Computed values

## intermetallic Ca₂Pd₄Bi₃ (Cmce, no. 64)
r2SCAN results
absorption cross section per unit volume of a small sphere in water from 400 to 700 nm: 21 μm²/μm³
absorption cross section per unit volume of a small sphere in water from 700 to 1350 nm: 6.1 μm²/μm³

## intermetallic ZrTi₂Rh (Immm, no. 71)
r2SCAN results
absorption cross section per unit volume of a small sphere in water from 400 to 700 nm: 15 μm²/μm³
absorption cross section per unit volume of a small sphere in water from 700 to 1350 nm: 3.8 μm²/μm³

## intermetallic YTi₅ (P-62m, no. 189)
r2SCAN results
absorption cross section per unit volume of a small sphere in water from 400 to 700 nm: 13 μm²/μm³
absorption cross section per unit volume of a small sphere in water from 700 to 1350 nm: 4.2 μm²/μm³

## intermetallic ScZrPd₁₄ (P4/mmm, no. 123)
r2SCAN results
absorption cross section per unit volume of a small sphere in water from 400 to 700 nm: 13 μm²/μm³
absorption cross section per unit volume of a small sphere in water from 700 to 1350 nm: 5.4 μm²/μm³